Computed values

| compound | space group | system | experimental value | method | remark | result |
|---|---|---|---|---|---|---|
| Y₃Rh₃Ga₈ | Immm | (001) surface plane, top layer YGa₂, then 2 Ga | - | r²SCAN | - | outer atoms move out from slab middle (Ga) -0.02 Å; outer atoms move out from slab middle (Y) -0.08 Å |
| CdSb₂F₁₂ | P1̄ | - | - | r2SCAN+rVV10 | - | exfoliation energy 17.3 meV/Å²; exfoliation energy 29 meV/atom; layer ionisation energy 11.25 eV |
| BaGe(AsO₄)₂ | C2/m | (100) surface plane, top layer O, then O and As | - | r²SCAN | - | filled surface states above valence top 1.13 eV; tensile surface stress averaged over directions 0.9 N/m |
| Mg₂Al₂S₅ | P3̄m1 | sulfur-on-aluminum antisite defect (S_{Al}) | - | r2SCAN+rVV10 with HSE06 band edges | - | zero phonon line (electron capture at charge 0) 1.87 eV; relaxation energy (electron capture at charge 0) 0.78 eV; mean phonon energy (electron capture at charge 0) 36 meV; lower bound on the Huang Rhys factor (electron capture at charge 0) 21.5; classical barrier to nonradiative capture (electron capture at charge 0) 0.38 eV; emission peak if radiative (electron capture at charge 0) 1.09 eV |
| MgNiO₂ | P4/mmm | (001) surface plane, top layer NiO, then MgO, from the bulk band edges | - | HSE | - | electron affinity 1.4 eV |
| Al4GeS4 | Pa-3 | neutral Al vacancy, site 8c at 0.22 0.22 0.22, Al-rich | - | r²SCAN | - | defect formation energy 4.1 eV |
| SrGa₃(BO₃)₄ | R32 | (011̄2) surface plane, top layer GaB, then 2 O | - | r²SCAN | - | outer atoms move out from slab middle (B) 0.11 Å; outer atoms move out from slab middle (Ga) -0.28 Å |
| CsAgHfTe₃ | P2₁/m | missing tellurium atom (v_{Te}), site 2e at 0.53 0.25 0.87, in the growth that favours it most | - | r2SCAN+rVV10 with HSE06 band edges | further charges may be stable | formation energy with Fermi level in mid gap 2.00 eV |
| InGaZnO₄ (IGZO) | P2/m | zinc–vacancy defect pair (Zn_{Ga}–v_{In}), an ordered alloy | - | HSE | Zn_Ga–v_In can rearrange into a lower defect | metastable transition level above valence band (-2/-3) 1.45 eV; metastable transition level below conduction band (-2/-3) 1.53 eV |
| Ga2O3 | - | F migration by the interstitial mechanism, β-phase, charge +1 | - | HSE | The lowest form's or the saddle's largest moves, in the smaller cell and then in HSE06, add up to over 0.8 Å, so HSE06's value is less sure; At the highest saddle the closed shell isn't the lowest electronic state; In earlier runs, with structures that HSE06 relaxed itself, its barrier was 1.94 eV, so r2SCAN's may not suit this or the later methods; this method missed its lab check | migration barrier (along [0 1 0]) 1.48 eV |
| ZrTiO4 | P2/c | (10-1) surface, ending in O over ZrTiO2, from the bulk band edges | - | r²SCAN | - | electron affinity 3.9 eV |
| HfZr₂C₃ | C2/m | (131) surface plane, top layer HfZr₂C₃, then HfZr₂C₃ | - | r²SCAN | - | outer atoms move out from slab middle (C) -0.02 Å; outer atoms move out from slab middle (Zr) -0.07 Å; outer atoms move out from slab middle (Hf) -0.11 Å |
| MgZn₂S₃ | Imm2 | (132) surface plane, top layer MgZn₂S₃, then MgZn₂S₃, from the bulk band edges | - | r²SCAN | - | ionization potential 6.5 eV |
| Ag₂HgSnSe₃S | Cm | missing selenium atom (v_{Se}), site 2a at 0.65 0 0.22 | - | HSE | further charges may be stable | transition level above valence band (+2/0) 0.25 eV; transition level below conduction band (+2/0) 0.36 eV |
| wurtzite GaP | P63mc | S on P's site | GaP (phase not stated): defect level above the valence band 2.2437 eV (for S, 4.2 K, donor, free-to-bound luminescence); GaP (zincblende, F-43m): defect level below the conduction band 0.107 eV (for S, donor, P site) | HSE | - | transition level above valence band (+1/0) 2.14 eV; transition level below conduction band (+1/0) 0.02 eV |
| RbYO₂ | R3̄m | hydrogen at an interstitial site (Hᵢ), in the growth that favours it most | - | r2SCAN with HSE06 band edges | - | formation energy with Fermi level at valence band top (charge +1) -1.49 eV; formation energy with Fermi level at valence band top (charge -1) 5.78 eV |